| crystal | symmetry | case | theory | remark | theoretical band gap [eV] |
|---|---|---|---|---|---|
| CsSnH | #40 | under +1.5% shear between [010] and [100] | GW (G₀W₀@r2SCAN) | - | 1.47 |
| LiTaOsSi | F-43m | - | LDA | - | 0.43 |
| GaBi3SeTe5 | #6 | - | SCAN+rVV10 | doubtful: the gap is so narrow that the bands may be crossed or inverted | 0.14 |
| AgPt | #123 | 1/1 superlattice | r2SCAN | - | 0.00 |
| NiAg5 | #65 | +1.5% (001) biaxial strain, out-of-plane dimension fixed | r2SCAN+SOC | - | 0.00 |
| IrAg2Cu3 | #10 | - | HSE12s | - | 0.00 |
| γ′-tetrairon nitride | - | - | rev-vdW-DF2 | - | 0.00 |
| SnWS3Se | #156 | - | HSE06 | - | 0.00 |